formula & system & method & remark & Bader charge on Se at the site of attack [e] & q_Bader(leaving Se) [e] & q_Bader(O of the molecule) [e] & net atomic charge of the transferred H from Bader analysis [e] \\
\hline
amorphous-phase As₂Se₃ & reaction Se-Se + H2O → Se-OH + H-Se of one molecule with one Se-Se bond, at one 2.46 Å bond picked for a low transition state, with the attacked Se bonded to 1 As and 1 Se, and the leaving Se to 1 As and 1 Se at an angle of 80° to the bond, with the molecule beside it, before it reacts & r²SCAN+rVV10 & a learned potential made the glass & -0.11 & -0.25 & -1.25 & 0.60 \\